Calculated properties

The (010) surface of Pd5Se in C2/m (4.3 Å film) was studied in vdW-DF2 (remark: doubtful: it includes the strain energy of another functional's geometry), where its E_surf equals 0.59 J m⁻².